Simulation summary

| formula | space group | method | direct absorption onset at α = 1 μm⁻¹ [eV] | calculated energy difference ΔE (absorption onset minus band gap) [eV] | direct absorption onset at α = 10 μm⁻¹ [eV] | α_direct at λ = 589 nm [per μm] | η_max of an ideal 0.5 μm thick solar cell (direct transitions only) [%] |
|---|---|---|---|---|---|---|---|
| monoclinic Br5 Cd1 K1 Mn1 | C2/c, no. 15 | r2SCAN+U+rVV10 shifted to the HSE06 gap | 3.97 | 0.13 | 4.52 | 0.00 | 0.0 |